crystal & case & method & remark & result \\
\hline
V_Al near the SiO$_{2}$/Al$_{0.25}$Ga$_{0.75}$N interface on the polar faces of Al$_{0.25}$Ga$_{0.75}$N & 0.6 Å into the Al0.25Ga0.75N from interface 1, the metal face, (0001), of Al0.25Ga0.75N against SiO2, at a site bonded to 3 N + 1 O & HISS & one site in one model; a metastable level in HSE06; includes a wider rearrangement of the stack; a broken-symmetry spin state; the same calculation in HSE06 missed its lab check & trap energy E$_{T}$ − E$_{V}$ for the +1/0 transition, with respect to the Al$_{0.25}$Ga$_{0.75}$N valence band 2.00 eV \\
interstitial O atom near the interface of Al$_{2}$O$_{3}$ with Al$_{0.25}$Ga$_{0.75}$N(0001) & 5.4 Å into the Al0.25Ga0.75N from interface 2, the N face, (000-1), of Al0.25Ga0.75N against Al2O3, bonded to 2 Al + 2 Ga at charge +2, bonded to 2 Al + 1 N at charge 0 & HSE06 & one site in one model; includes a wider rearrangement of the stack; the defect moves or rebonds away from this site; this method missed its lab check & trap energy E$_{T}$ − E$_{V}$ for the +2/0 transition, with respect to the Al$_{0.25}$Ga$_{0.75}$N valence band 1.38 eV; CTL (+2/0) depth below the Al$_{0.25}$Ga$_{0.75}$N CBM 2.34 eV; defect level (+2/0) above E$_{V}$ of a-Al$_{2}$O$_{3}$ 2.42 eV; CTL (+2/0) depth below the a-Al$_{2}$O$_{3}$ CBM 3.01 eV \\
gallium dangling bond back-bonded to three N atoms with an F atom added, near the interface of Si$_{3}$N$_{4}$ on the polar faces of Al$_{0.25}$Ga$_{0.75}$N & site in Al$_{0.25}$Ga$_{0.75}$N, distance to interface 1 = 0.6 Å, Al$_{0.25}$Ga$_{0.75}$N(0001) metal face next to Si$_{3}$N$_{4}$ & r2SCAN & one site in one model; one charge is only metastable; the glass itself may hold the carrier; a lower structure may be missing; the passivant also bonds to other atoms; involves a charge at which the stack's own anions bond to each other; the carrier is trapped on other atoms nearby; the same calculation in HSE06 missed its lab check & trap energy E$_{T}$ − E$_{V}$ for the +2/+1 transition, with respect to the Al$_{0.25}$Ga$_{0.75}$N valence band -0.10 eV \\